r2SCAN+rVV10 run on clean Ge(001)-2×1, strained by −1.5% in its plane, reaction GeH4(g) → GeH3* + H* (dissociative adsorption) at the two atoms of one dimer (bare Ge and bare Ge), 2.48 nm² cell finished: Ge-Ge internuclear distance across the new bond in the optimized product structure = 2.41 Å, new H-Ge bond length in the product = 1.54 Å